Simulation summary

gaseous Ni(C2Me2)(CO)3 (name: (2-butyne)tricarbonylnickel) was studied in binary-encounter-Bethe (BEB) theory on Hartree-Fock orbitals with an ωB97M-V threshold (remark: not checked against measurements; its ionization threshold is unsure; Hartree-Fock's electronic state may differ from DFT's), where its peak total electron-impact ionisation cross-section equals 19.2 Å² and its electron energy at which the ionization cross section peaks equals 98 eV. Within binary-encounter-Bethe (BEB) theory on Hartree-Fock orbitals with an ωB97M-V threshold, gaseous Si(OH)4 (name: tetrahydroxysilane) (remark: not checked against measurements; its ionization threshold is unsure) is found to have a peak total electron-impact ionisation cross-section of 9.26 Å² and an electron energy at which the ionization cross section peaks of 96 eV. Within binary-encounter-Bethe (BEB) theory on Hartree-Fock orbitals with an ωB97M-V threshold, gaseous Fe(CO)3(NMe3) (name: tricarbonyl(trimethylamine)iron) (remark: not checked against measurements; Hartree-Fock's electronic state may differ from DFT's) is found to have a peak total electron-impact ionisation cross-section of 20.4 Å² and an electron energy at which the ionization cross section peaks of 91 eV. Within binary-encounter-Bethe (BEB) theory on Hartree-Fock orbitals with an ωB97M-V threshold, gaseous Si(NH2)3 (name: triamidosilicon) (remark: not checked against measurements) is found to have a peak total electron-impact ionisation cross-section of 11.0 Å² and an electron energy at which the ionization cross section peaks of 74 eV. gaseous As(CF3)3 (name: tris(trifluoromethyl)arsine) was studied in binary-encounter-Bethe (BEB) theory on Hartree-Fock orbitals with an ωB97M-V threshold (remark: not checked against measurements), where its peak total electron-impact ionisation cross-section equals 14.6 Å² and its electron energy at which the ionization cross section peaks equals 119 eV. gaseous SiOCl(OH) (name: chloro(hydroxo)oxosilicon) was studied in binary-encounter-Bethe (BEB) theory on Hartree-Fock orbitals with an ωB97M-V threshold (remark: not checked against measurements), where its peak total electron-impact ionisation cross-section equals 8.51 Å² and its electron energy at which the ionization cross section peaks equals 84 eV. Within binary-encounter-Bethe (BEB) theory on Hartree-Fock orbitals with an ωB97M-V threshold, gaseous Al(iPr)3 (name: triisopropylaluminium) (remark: not checked against measurements) is found to have a peak total electron-impact ionisation cross-section of 28.1 Å² and an electron energy at which the ionization cross section peaks of 72 eV. Within binary-encounter-Bethe (BEB) theory on Hartree-Fock orbitals with an ωB97M-V threshold, gaseous GaMe3(NHMe2) (name: (dimethylamine)trimethylgallium) (remark: not checked against measurements) is found to have a peak total electron-impact ionisation cross-section of 20.4 Å² and an electron energy at which the ionization cross section peaks of 74 eV. gaseous RuCp(SiH3)(CO) (name: carbonyl(cyclopentadienyl)(silyl)ruthenium) was studied in binary-encounter-Bethe (BEB) theory on Hartree-Fock orbitals with an ωB97M-V threshold (remark: not checked against measurements; Hartree-Fock's electronic state may differ from DFT's), where its peak total electron-impact ionisation cross-section equals 22.5 Å² and its electron energy at which the ionization cross section peaks equals 75 eV. Within binary-encounter-Bethe (BEB) theory on Hartree-Fock orbitals with an ωB97M-V threshold, gaseous MoOBr (name: bromooxomolybdenum) (remark: not checked against measurements; Hartree-Fock's electronic state may differ from DFT's) is found to have a peak total electron-impact ionisation cross-section of 9.54 Å² and an electron energy at which the ionization cross section peaks of 72 eV. gaseous Au(PMe3) (name: (trimethylphosphine)gold) was studied in binary-encounter-Bethe (BEB) theory on Hartree-Fock orbitals with an ωB97M-V threshold (remark: not checked against measurements; Hartree-Fock's electronic state may differ from DFT's), where its peak total electron-impact ionisation cross-section equals 18.4 Å² and its electron energy at which the ionization cross section peaks equals 70 eV. gaseous GaMe(nBu) (name: butyl(methyl)gallium) was studied in binary-encounter-Bethe (BEB) theory on Hartree-Fock orbitals with an ωB97M-V threshold (remark: not checked against measurements), where its peak total electron-impact ionisation cross-section equals 17.1 Å² and its electron energy at which the ionization cross section peaks equals 72 eV. Within binary-encounter-Bethe (BEB) theory on Hartree-Fock orbitals with an ωB97M-V threshold, gaseous Zn(Me-amd)2 (name: bis(N,N'-dimethylacetamidinato)zinc) (remark: not checked against measurements) is found to have a peak total electron-impact ionisation cross-section of 31.3 Å² and an electron energy at which the ionization cross section peaks of 78 eV. Within binary-encounter-Bethe (BEB) theory on Hartree-Fock orbitals with an ωB97M-V threshold, gaseous MgH (name: magnesium monohydride) (remark: not checked against measurements) is found to have a peak total electron-impact ionisation cross-section of 4.81 Å² and an electron energy at which the ionization cross section peaks of 36 eV. Within binary-encounter-Bethe (BEB) theory on Hartree-Fock orbitals with an ωB97M-V threshold, gaseous Hf(NMe2)3 (name: tris(dimethylamido)hafnium) (remark: not checked against measurements; Hartree-Fock's electronic state may differ from DFT's) is found to have a peak total electron-impact ionisation cross-section of 28.1 Å² and an electron energy at which the ionization cross section peaks of 74 eV. gaseous AgCl(PH3) (name: chloro(phosphine)silver) was studied in binary-encounter-Bethe (BEB) theory on Hartree-Fock orbitals with an ωB97M-V threshold (remark: not checked against measurements; Hartree-Fock's electronic state may differ from DFT's), where its peak total electron-impact ionisation cross-section equals 12.9 Å² and its electron energy at which the ionization cross section peaks equals 70 eV. Within binary-encounter-Bethe (BEB) theory on Hartree-Fock orbitals with an ωB97M-V threshold, gaseous GeH2Me (name: dihydrido(methyl)germanium) (remark: not checked against measurements) is found to have a peak total electron-impact ionisation cross-section of 7.53 Å² and an electron energy at which the ionization cross section peaks of 62 eV. gaseous TaCl3(NH2) (name: amidotrichlorotantalum) was studied in binary-encounter-Bethe (BEB) theory on Hartree-Fock orbitals with an ωB97M-V threshold (remark: not checked against measurements; Hartree-Fock's electronic state may differ from DFT's), where its peak total electron-impact ionisation cross-section equals 15.7 Å² and its electron energy at which the ionization cross section peaks equals 72 eV. Within binary-encounter-Bethe (BEB) theory on Hartree-Fock orbitals with an ωB97M-V threshold, gaseous SnCl3(OiPr) (name: trichloro(isopropoxo)tin) (remark: not checked against measurements) is found to have a peak total electron-impact ionisation cross-section of 20.7 Å² and an electron energy at which the ionization cross section peaks of 76 eV. gaseous imidazole was studied in binary-encounter-Bethe (BEB) theory on Hartree-Fock orbitals with an ωB97M-V threshold, where its peak total electron-impact ionisation cross-section equals 9.80 Å². Within binary-encounter-Bethe (BEB) theory on Hartree-Fock orbitals with an ωB97M-V threshold, gaseous InCl2(NEtMe) (name: dichloro(ethylmethylamido)indium) (remark: not checked against measurements) is found to have a peak total electron-impact ionisation cross-section of 19.7 Å² and an electron energy at which the ionization cross section peaks of 76 eV. Within binary-encounter-Bethe (BEB) theory on Hartree-Fock orbitals with an ωB97M-V threshold, gaseous Zr(NEtMe)4 (name: tetrakis(ethylmethylamido)zirconium (TEMAZ)) (remark: not checked against measurements; Hartree-Fock's electronic state may differ from DFT's) is found to have a peak total electron-impact ionisation cross-section of 46.1 Å² and an electron energy at which the ionization cross section peaks of 76 eV. gaseous Nb(OH) (name: hydroxoniobium) was studied in binary-encounter-Bethe (BEB) theory on Hartree-Fock orbitals with an ωB97M-V threshold (remark: not checked against measurements; Hartree-Fock's electronic state may differ from DFT's), where its peak total electron-impact ionisation cross-section equals 7.82 Å² and its electron energy at which the ionization cross section peaks equals 64 eV. Within binary-encounter-Bethe (BEB) theory on Hartree-Fock orbitals with an ωB97M-V threshold, gaseous WF4Cl2 (name: dichlorotetrafluorotungsten) (remark: not checked against measurements; Hartree-Fock's electronic state may differ from DFT's) is found to have a peak total electron-impact ionisation cross-section of 12.3 Å² and an electron energy at which the ionization cross section peaks of 98 eV. gaseous Ta(OH)3 (name: trihydroxotantalum) was studied in binary-encounter-Bethe (BEB) theory on Hartree-Fock orbitals with an ωB97M-V threshold (remark: not checked against measurements; Hartree-Fock's electronic state may differ from DFT's), where its peak total electron-impact ionisation cross-section equals 10.6 Å² and its electron energy at which the ionization cross section peaks equals 78 eV. Within binary-encounter-Bethe (BEB) theory on Hartree-Fock orbitals with an ωB97M-V threshold, gaseous CH3Br (name: bromomethane) (remark: not checked against measurements) is found to have a peak total electron-impact ionisation cross-section of 7.28 Å² and an electron energy at which the ionization cross section peaks of 65 eV. gaseous Si(OH)2(OEt)2 (name: diethoxydihydroxysilane) was studied in binary-encounter-Bethe (BEB) theory on Hartree-Fock orbitals with an ωB97M-V threshold (remark: not checked against measurements), where its peak total electron-impact ionisation cross-section equals 18.8 Å² and its electron energy at which the ionization cross section peaks equals 87 eV. Within binary-encounter-Bethe (BEB) theory on Hartree-Fock orbitals with an ωB97M-V threshold, gaseous SnF(NH2)3 (name: triamidofluorotin) (remark: not checked against measurements) is found to have a peak total electron-impact ionisation cross-section of 11.6 Å² and an electron energy at which the ionization cross section peaks of 82 eV. Within binary-encounter-Bethe (BEB) theory on Hartree-Fock orbitals with an ωB97M-V threshold, gaseous TiCl3(OPh) (name: trichloro(phenoxo)titanium) (remark: not checked against measurements; Hartree-Fock's electronic state may differ from DFT's) is found to have a peak total electron-impact ionisation cross-section of 24.4 Å² and an electron energy at which the ionization cross section peaks of 77 eV. gaseous W(PF3)2 (name: bis(trifluorophosphine)tungsten) was studied in binary-encounter-Bethe (BEB) theory on Hartree-Fock orbitals with an ωB97M-V threshold (remark: not checked against measurements; Hartree-Fock's electronic state may differ from DFT's), where its peak total electron-impact ionisation cross-section equals 16.0 Å² and its electron energy at which the ionization cross section peaks equals 94 eV. gaseous SbHF (name: fluorohydridoantimony) was studied in binary-encounter-Bethe (BEB) theory on Hartree-Fock orbitals with an ωB97M-V threshold (remark: not checked against measurements), where its peak total electron-impact ionisation cross-section equals 5.52 Å² and its electron energy at which the ionization cross section peaks equals 68 eV. gaseous HfMe(NMe2)2 (name: bis(dimethylamido)(methyl)hafnium) was studied in binary-encounter-Bethe (BEB) theory on Hartree-Fock orbitals with an ωB97M-V threshold (remark: not checked against measurements; Hartree-Fock's electronic state may differ from DFT's), where its peak total electron-impact ionisation cross-section equals 23.6 Å² and its electron energy at which the ionization cross section peaks equals 72 eV.